TaSe2H (R3m, No. 160) by LDA → formation energy per atom -0.85 eV per atom
Ir2BiSbSe2 (P21, No. 4) by BLYP (remark: doubtful: it includes the strain energy of another functional's geometry) → formation energy per atom -0.11 eV per atom
Ti4HfGe3 (I4/mcm, No. 140) by PBEsol → formation energy per atom -0.66 eV per atom
ScTeSe4 (C2/m, No. 12), two-dimensional (2D) nanosheet, layer count 1 by r²SCAN+D3(BJ) → formation energy per atom -0.64 eV per atom
Zr2VCu3 (R-3m, No. 166) by LAK (remark: doubtful: it includes the strain energy of another functional's geometry) → formation energy per atom -0.04 eV per atom
Ca2Ag (Pnma, No. 62) by r²SCAN+SOC (remark: doubtful: it includes the strain energy of another functional's geometry) → formation energy per atom -0.21 eV per atom
Sr3Au2Pb4 (C2/m) by r²SCAN → formation energy per atom -0.61 eV per atom
ZnBi2O6 (P-31m, No. 162) by optPBE-vdW (remark: doubtful: it includes the strain energy of another functional's geometry) → formation energy per atom -0.96 eV per atom
Rb2LiRhH6 (P-3m1) by r²SCAN+D3(BJ) → formation energy per atom -0.49 eV per atom
Mg3YZn3 (P63/m, No. 176) by r²SCAN-L (remark: doubtful: it includes the strain energy of another functional's geometry) → formation energy per atom -0.17 eV per atom
CuGaAl (P4/nmm) by GAM (remark: doubtful: it includes the strain energy of another functional's geometry) → formation energy per atom 0.19 eV per atom
AlGeO3 (P-31m) by PBEsol → formation energy per atom -2.37 eV per atom
Hf2MnRh (P4/mmm) by r²SCAN → formation energy per atom -0.58 eV per atom
Ti2V2SiC2 (C2/m, No. 12) by SG4 (remark: doubtful: it includes the strain energy of another functional's geometry) → formation energy per atom -0.52 eV per atom
AuGaS2 (R-3m) by r²SCAN → formation energy per atom -0.52 eV per atom
Cs2MgZnTl2F8 (Amm2, No. 38) by r²SCAN → formation energy per atom -2.81 eV per atom
TaNb2W3 (P4/mmm, No. 123) by PET-OMat-S (machine-learned potential) → formation energy per atom -0.04 eV per atom
V5W4Cr (P4/mmm) by HSE06 (remark: doubtful: it includes the strain energy of another functional's geometry) → formation energy per atom 0.03 eV per atom
Sr2AlPbBi4 (Pmma, No. 51) by LDA (remark: doubtful: it includes the strain energy of another functional's geometry) → formation energy per atom -0.41 eV per atom
Nb2WS6 (C2/m, No. 12), two-dimensional (2D) nanosheet, layer count 1 by HSE06+D3(BJ) (remark: doubtful: it includes the strain energy of another functional's geometry) → formation energy per atom -0.90 eV per atom
Rb2TeBr3ClI2 (Cm, No. 8) by PBEsol → formation energy per atom -1.16 eV per atom
Ge3ZnO4 (Pm, No. 6) by r²SCAN+rVV10 → formation energy per atom -1.24 eV per atom
TaNi2Te3 (P21/m, No. 11) by r²SCAN+D3(BJ) → formation energy per atom -0.38 eV per atom
Y9Al3SO2 (P-3m1) by LDA (remark: doubtful: it includes the strain energy of another functional's geometry) → formation energy per atom -1.34 eV per atom